We ran r²SCAN+rVV10 on a C atom (bonded to 2 H, C and Ru, and to Ru of the surface) of intact adsorbed (2,4-dimethylpentadienyl)(ethylcyclopentadienyl)ruthenium on Ru(0001), with a quarter layer of O in hcp hollows (2×2) (coverage 0.99 per nm²) and found that its shortest bond length C-H is 1.09 Å, its longest bond length C-H is 1.11 Å, its bond length C-C is 1.44 Å, its bond length C-Ru is 2.32 Å, its bond length C-Ru (to the surface) is 2.31 Å and its height above the adsorbate-free surface's top heavy atom is 1.1 Å. We ran r²SCAN+rVV10 on a C atom (in C2H5S; bonded to 3 H and C) of reacted EtSH (split into C2H5S (on Hf) and H (on O)) on bare monoclinic HfO2(-111) (coverage 0.76 per nm²) (remark: other products may be lower) and found that its shortest bond length C-H is 1.09 Å, its longest bond length C-H is 1.10 Å, its bond length C-C is 1.52 Å and its height above the adsorbate-free surface's top heavy atom is 2.5 Å. When a C atom (in a molecule with no bond to the surface; bonded to 2 H, C and Si) of intact adsorbed Si(nPr)(OMe)3 on amorphous SiO₂ with 4.1 OH groups/nm² (at a coverage of 0.69/nm²) is calculated with r²SCAN+rVV10 (remark: one small patch, and a learned potential made the glass; the surface is metastable, as it has a lower form), the shortest bond length C-H is 1.09 Å, the longest bond length C-H is 1.10 Å, the bond length C-C is 1.53 Å, the bond length C-Si is 1.84 Å and the height above the adsorbate-free surface's top heavy atom is -0.8 Å. We ran r²SCAN+rVV10 on a C atom (in C2H5; bonded to 3 H and C) of reacted InEt3 (split into C4H10In (on O) and C2H5 (on In)) on bare, unpassivated amorphous InGaZnO₄ (at a coverage of 0.86/nm²) (remark: one small patch, and a learned potential made the glass; other products may be lower) and found that its shortest bond length C-H is 1.09 Å, its longest bond length C-H is 1.10 Å, its bond length C-C is 1.53 Å and its height above the adsorbate-free surface's top heavy atom is 0.8 Å. When a C atom (bonded to 3 H and N; C-N 1.48 Å; one of 5 alike) of intact adsorbed HfCp(NMe2)3 on pristine p(2×2)-reconstructed Si(100) with buckled dimers (at a coverage of 0.85/nm²) is calculated with r²SCAN+rVV10 (remark: partly dissociated, with a bond stretched by over 18%), the shortest bond length C-H is 1.09 Å, the longest bond length C-H is 1.10 Å and the height above the adsorbate-free surface's top heavy atom is 1.5 Å. When a C atom (bonded to 3 H and N; one of 4 alike) of intact adsorbed W(NtBu)2(NMe2)2 on bare α-Al2O3(0001) (coverage 0.73 per nm²) is calculated with r²SCAN+rVV10, the shortest bond length C-H is 1.09 Å, the longest bond length C-H is 1.10 Å, the bond length C-N is 1.48 Å and the height above the adsorbate-free surface's top heavy atom is 2.7 Å. We ran r²SCAN+rVV10 on a C atom (in C2H5O; bonded to 2 H, O and C) of reacted Si(OEt)4 (split into C6H15O3Si (on Ir and O) and C2H5O (on Ir)) on Ir(111), with a quarter layer of O in fcc hollows (2×2) (coverage 0.98 per nm²) (remark: other products may be lower) and found that its shortest bond length C-H is 1.10 Å, its longest bond length C-H is 1.11 Å, its bond length C-O is 1.40 Å, its bond length C-C is 1.52 Å and its height above the adsorbate-free surface's top heavy atom is 1.6 Å. We ran r²SCAN+rVV10 on a C atom (bonded to 3 H and N; one of 6 alike) of intact adsorbed Ta(NMe2)5 on clean (110)-oriented RuAl surface (at a coverage of 1.00/nm²) (remark: at best metastable, as a reacted form is lower) and found that its shortest bond length C-H is 1.08 Å, its longest bond length C-H is 1.10 Å, its bond length C-N is 1.47 Å and its height above the adsorbate-free surface's top heavy atom is 3.2 Å.